[r2SCAN+rVV10] Fm-3m Pt(111) on P63mc BeO(11-20): shortest distance across = 2.16 Å, interface dipole = 1.19 eV
[r2SCAN+rVV10] hexagonal Cd(0001) grown on antifluorite K2Te(110), coincidence cell 2 (remark: this method failed a lab check: work of separation): work of separation = 0.476 J/m²
[r²SCAN] TiAl contact on CdS(0001): interface energy = -0.423 J/m²
[r2SCAN+rVV10] Pm-3m SrZrO3(100) on P63/mmc WSe2(0001): work of separation = 0.501 J/m², shortest distance across = 3.04 Å, interface dipole = 0.101 eV
[r2SCAN+rVV10 with HSE06 band edges] Mg(0001)/1L-HfS2 (remark: this method failed a lab check: a barrier's change between two contacts, against spectra): electron barrier = 0.252 eV, hole barrier = 1.80 eV
[r2SCAN+rVV10] Fm-3m KF(100) on P4mm PbTiO3(210): shortest distance across = 1.94 Å, interface dipole = -2.36 eV
[r2SCAN+rVV10 with HSE06 band edges] cubic BaO(100)/orthorhombic La2TiO5(100): valence offset (film less substrate) = 0.691 eV, conduction offset (film less substrate) = -1.18 eV
[r²SCAN] Sc contact on Si(111): interface energy = -1.19 J/m²